DFT results

zinc-blende GaAs (space group F-43m), Pt on Ga's site, charge 0, spin 3/2, about Td symmetry, nucleus: As with 1 Pt at 2.44 Å and 3 Ga at 2.45 to 2.46 Å, 2.44 Å from the atom with the most spin, mean of 4 alike by HSE (remark: the ground state is unsure; the isotropic part lacks core polarization; in a test radical the isotropic part was over 25% off the all-electron value) => principal ⁷⁵As hyperfine value (smallest in size) 42.1 MHz, principal ⁷⁵As hyperfine value (middle in size) 42.1 MHz, principal ⁷⁵As hyperfine value (largest in size) 109 MHz